Calculated properties

Li₂TiF₆ (space group P4₂/mnm), O_F (site 1 of 2), 4.17% O by vdW-DF-cx => net spin magnetisation per cell 1 μB, maximum atom-resolved spin moment 0.911 μB